Computed values

According to rVV10, a 2D slab of MnCl$_3$ (P3$_2$12, trigonal) (1L) (remark: not the ground state) has a mean distance to the closest neighbouring atom of 2.280 Å, a thickness d from the bottommost to the topmost atom of 2.759 Å, an a-axis length of 6.432 Å and a lattice constant b of 10.12 Å. At the GGA-PBEsol level, Fe$_2$Co$_3$ZnO$_8$ (Imm2, orthorhombic) shows a magnetization M of 0.4 Bohr magnetons per atom. According to r²SCAN, Al13Os4 (P-1) has an electronic DOS in a window of about ±0.4 eV centered on the Fermi energy of 0.230 states/eV per atom. At the GGA-PBE level, the (11$\bar{2}$0) surface plane of NaSn$_2$As$_2$ (R$\bar{3}$m, rhombohedral) (6.1 Å thick film) shows a workfunction of 4.4 eV. At the GGA-PBE level, B substituting for C (site 2 of 3) in Ta4WC5 (R-3m) (1 in 20) shows an electronic DOS in a window of about ±0.4 eV centered on the Fermi energy of 0.345 states/eV per atom. At the r²SCAN level, a neutral Si vacancy (site 1 of 5) in Co3Ni2Si10 (C2/m) (45-atom cell, from the pure elements) shows a defect formation energy of 2.4 eV. At the DFT-LDA level, an antimony-on-tellurium substitution in ZnHgSTe (Pmm2, orthorhombic) (sublattice concentration 1/8) (remark: doubtful) shows a net spin magnetic moment per cell of 0.243 μ_B and a largest single-site spin moment (m$_{max}$) of 0.079 μ_B. According to GGA-PBE, the (110) surface plane of CuSn$_4$ (Ccce, orthorhombic) (5.6 Å thick film) has a workfunction of 4.3 eV. According to GGA-PBE, In$_3$AlP$_4$ (Pmm2, orthorhombic) has an a-axis length of 4.126 Å, a lattice constant b of 8.261 Å, a cell parameter along the c axis of 5.838 Å, a density of 4.133 g cm⁻³, a mean distance to the closest neighbouring atom of 2.480 Å and a P–neighbour distance averaged over the 4 closest atoms of 2.530 Å. According to GGA-PBE, a 2D slab of As$_4$P$_3$Br$_3$ has an a-axis length of 3.651 Å, a lattice constant b of 24.72 Å and a thickness d from the bottommost to the topmost atom of 4.251 Å. Experiment gives Sn3N4 (γ, spinel, Fd-3m) a bulk modulus of 149 GPa (equation of state). At the PET-MAD-S 1.6+D3(BJ) (machine-learned potential) level, β-Sn$_3$N$_4$ shows a bulk modulus of 118 GPa. At the rev-vdW-DF2 level, a silver-on-platinum substitution in orthorhombic PtSi (Pnma, orthorhombic) (doped with 25% silver) shows an electronic DOS in a window of about ±0.4 eV centered on the Fermi energy of 0.315 states/eV per atom.